Computed values

Fe2RhCo2NiGa2 (P-4m2) / DFT-PBEsol / density: 9.316 g/cm³ / mean distance to the nearest neighbour: 2.470 Å / lattice constant a: 4.033 Å / lattice constant c: 5.814 Å / mean distance from the Rh site to its 12 nearest neighbours: 2.629 Å